SnGe2SeTe2 in P3m1, (11-20) slab, film thickness 8.3 Å; DFT (PBE); conduction band minimum below the vacuum level: 4.0 eV
Hf2MgO5 in Cmcm, (001) slab, film thickness 10.4 Å; r2SCAN meta-GGA; conduction band minimum below the vacuum level: 1.5 eV
BiPTa2O4S4 in Cm, 2D form, N = 2 layers; DFT (PBE) (remark: doubtful); conduction band minimum below the vacuum level: 3.9 eV
monoclinic ZrO2, (010) slab, film thickness 7.8 Å; HSE06@PBE; conduction band minimum below the vacuum level: 1.3 eV [experiment: ZrO2 (phase not stated): electron affinity = 2.4 eV]
ZnSiN2 in R-3m, (11-20) slab, film thickness 8.5 Å; HSE06@PBE; conduction band minimum below the vacuum level: 3.7 eV
wurtzite SiGe in P6_3mc, (10-10) slab, 13.6-Å-thick slab passivated with hydrogen; optB88-vdW; conduction band minimum below the vacuum level: 3.7 eV
AlGa3As3Sb in P3m1, (11-20) slab, film thickness 4.1 Å; PBE+D4; conduction band minimum below the vacuum level: 3.6 eV
AlIn3Se4, sheet; DFT (PBEsol); conduction band minimum below the vacuum level: 3.7 eV